First-principles data

LDA on r²SCAN+rVV10 geometries predicts that a vacancy of N at the 180° domain wall on (21-30) in wurtzite AlN (an IDB* with a kink every 2½ cells, whose step moves those kinks, charge +1, one defect per 82 Å² of wall) (remark: not checked against measurements) has a domain-wall propagation barrier in the absence of the defect, at equal wall area of 0.976 eV. r²SCAN+rVV10 gives a vacancy of O at the 180° domain wall on (010) in polar orthorhombic (Pca21) Hf0.5Zr0.5O2 (with the tetragonal pattern kept and the polar layers in register, cations ordered in planes that alternate along c, charge +2, defect at (0.25, 0.75, 0.25) of the non-polar parent's cell, 3-fold O site, one defect per 53 Å² of wall, wall moving with oxygen staying in its cation tetrahedron) (remark: not checked against measurements) a domain-wall propagation barrier in the absence of the defect, at equal wall area of 0.141 eV.